Computed values

freestanding (010)-oriented HfO2 thin film 3 cation layers thick, cut from the ferroelectric orthorhombic Pca2_1 phase, bulk polarization along c, pristine surfaces by r2SCAN+rVV10 (remark: not checked against measurements; it may have no barrier to the lower form; only metastable) -> mean bond length of O bound to 2 cations (at the face with the lower vacuum level) 1.97 Å, mean Bader charge of O bound to 2 cations (at the face with the lower vacuum level) -1.22 e, mean bond length of O bound to 4 cations (at the face with the lower vacuum level) 2.21 Å, mean Bader charge of O bound to 4 cations (at the face with the lower vacuum level) -1.37 e